{"compound": "MgSnO2", "space_group": "Pm", "system": "Al substituting for Mg (site 2 of 3), 1 in 6", "method": "r2SCAN+D3(BJ)", "substitution energy [eV]": 0.78}
{"compound": "B2NP", "space_group": "Cm", "system": "sulfur-for-nitrogen substitution (site 2 of 3), 1 in every 6 substituted", "method": "MACE-MPA-0 (machine-learned potential)", "substitution energy [eV]": 1.15}
{"compound": "ZnCd3Se2Te2", "space_group": "P3m1", "system": "aluminum-for-cadmium substitution (next to 4 Te), 1 in every 12 substituted", "method": "DFT (PBE)", "substitution energy [eV]": 0.41}
{"compound": "ordered Ge0.5Si0.5O2", "space_group": "C222_1", "system": "bismuth-for-germanium substitution, 1 in every 4 substituted", "method": "PBE+D3", "remark": "doubtful: it includes the strain energy of another functional's geometry", "substitution energy [eV]": 3.31}
{"compound": "MoSTe", "space_group": "Cm", "system": "vanadium-for-molybdenum substitution (site 1 of 3), 1 in every 9 substituted", "method": "DFT (LDA)", "substitution energy [eV]": -0.15}
{"compound": "hexagonal HfB2", "system": "carbon-for-boron substitution, 1 in every 16 substituted", "method": "rSCAN", "remark": "doubtful: it includes the strain energy of another functional's geometry", "substitution energy [eV]": 2.24}
{"compound": "Sn2Si5", "space_group": "R3m", "system": "antimony-for-tin substitution (site 1 of 4), 1 in every 12 substituted", "method": "DFT (r2SCAN)", "substitution energy [eV]": 0.66}
{"compound": "TiMoS3Se", "space_group": "P3m1", "system": "bismuth-for-titanium substitution, 1 in every 4 substituted", "method": "r2SCAN+D3(BJ)", "substitution energy [eV]": 5.46}
{"compound": "ordered Ge1.5Si1.5N4", "space_group": "Cc", "system": "antimony-for-germanium substitution (site 1 of 3), 1 in every 6 substituted", "method": "DFT (PBE)", "substitution energy [eV]": 3.32}
{"compound": "ordered Mg0.4Zn0.6O", "space_group": "Cm", "system": "silver-for-zinc substitution (site 3 of 3), 1 in every 9 substituted", "method": "DFT (r2SCAN)", "substitution energy [eV]": 4.14}
{"compound": "Mo2S3Se", "space_group": "P-3m1", "system": "Sb substituting for Se, 1 in 6", "method": "PBE+D3(BJ)", "substitution energy [eV]": 1.88}
{"compound": "Bi2Sb2SeTe5", "system": "germanium-for-antimony substitution in a sheet, 1 in every 4 substituted", "method": "MACE-MPA-0 (machine-learned potential)", "substitution energy [eV]": 0.30}